Simulation summary

gaseous C2H3F, name: fluoroethylene by ωB97M-V//ωB97X-D3(BJ) -> change in the cation's energy on relaxing from the neutral's geometry -0.33 eV